Simulation summary

Calculations on Sn for Si in plane 3 (site 3, with 4 Si as neighbours) at a contact of amorphous Ni0.50Si0.50 on Si, sample 2 with HSE06 + spin-orbit coupling yield an E_seg relative to the bulk of 0 eV and an electron Schottky barrier shift ΔφBn of -0.004 eV.